Computed values

Ga2AlSb3 (space group #12) ((001) in-plane biaxial strain of +2%) was studied in DFT-PBEsol, where its V/N equals 23.3 Å3/atom.